Computed values

AM05 gives trigonal ordered In0.5Ga0.5P in P3m1 a reciprocal of the direction-averaged inverse hole effective mass of 0.195 m_e.

r2SCAN+D3(BJ) predicts that Mg2GeO4 in Fd-3m (remark: doubtful) has a reciprocal of the direction-averaged inverse hole effective mass of 0.953 m_e.